DFT results

Zr8CoNi2 in I4/mmm was studied in r2SCAN, where its abs(CQ) for Ni equals 7.07 MHz and its highest Ni NQR frequency equals 3.54 MHz. Within r2SCAN, pyrite-type ruthenium dioxide is found to have an abs(CQ) for O of 2.36 MHz and a highest O NQR frequency of 0.709 MHz. Within r2SCAN, tetragonal K2CaTa2O7 in I4/mmm is found to have an abs(CQ) for Ca of 0.346 MHz, a highest Ca NQR frequency of 0.074 MHz, a main component Vzz of the EFG tensor at Ta of -23.0 ×10²¹ V/m², a tantalum electric field gradient (EFG) asymmetry parameter of 0.00, an abs(CQ) for Ta of 1762 MHz and a highest Ta NQR frequency of 378 MHz. Within r2SCAN+rVV10, orthorhombic C4H11NO2S in Pmn2_1 is found to have an abs(CQ) for N of 4.35 MHz, a highest N NQR frequency of 3.73 MHz, a main component Vzz of the EFG tensor at S of -4.29 ×10²¹ V/m², a sulfur electric field gradient (EFG) asymmetry parameter of 0.89, an abs(CQ) for S of 7.20 MHz and a highest S NQR frequency of 4.04 MHz. Within r2SCAN+U, cubic Na3Co(CO3)2Cl in Fd-3 is found to have an abs(CQ) for Co of 95.0 MHz, a highest Co NQR frequency of 20.4 MHz, a main component Vzz of the EFG tensor at C of 3.05 ×10²¹ V/m², a carbon electric field gradient (EFG) asymmetry parameter of 0.00, a main component Vzz of the EFG tensor at O of -13.0 ×10²¹ V/m² and an oxygen electric field gradient (EFG) asymmetry parameter of 0.96. monoclinic CsRbGeTe3 in C2/m was studied in r2SCAN+rVV10, where its abs(CQ) for Rb equals 6.29 MHz, its highest Rb NQR frequency equals 3.15 MHz, its main component Vzz of the EFG tensor at Ge equals -6.80 ×10²¹ V/m², its germanium electric field gradient (EFG) asymmetry parameter equals 0.74, its abs(CQ) for Ge equals 32.2 MHz and its highest Ge NQR frequency equals 5.13 MHz. Within r2SCAN, monoclinic Na2Sc2NpS6 in C2/m is found to have an abs(CQ) for Sc of 3.22 MHz and a highest Sc NQR frequency of 0.677 MHz. tetragonal Ta4MoC4 in I4/m was studied in r2SCAN, where its abs(CQ) for Mo equals 2.00 MHz, its highest Mo NQR frequency equals 0.600 MHz, its main component Vzz of the EFG tensor at C equals -0.39 ×10²¹ V/m² and its carbon electric field gradient (EFG) asymmetry parameter equals 0.38. Within r2SCAN+U+rVV10, tetragonal Tl2WOCl5 in I4mm is found to have an abs(CQ) for O of 3.61 MHz and a highest O NQR frequency of 1.08 MHz. tetragonal calcium hafnate (CaHfO3) in P4/mbm was studied in r2SCAN, where its abs(CQ) for Hf equals 292 MHz and its highest Hf NQR frequency equals 62.5 MHz. Within r2SCAN, tetragonal BaSr4Mg in P4/mmm is found to have an abs(CQ) for Mg of 0.960 MHz and a highest Mg NQR frequency of 0.288 MHz. hexagonal ScRuGa in P-62m was studied in r2SCAN, where its abs(CQ) for Ga equals 28.5 MHz and its highest Ga NQR frequency equals 14.7 MHz.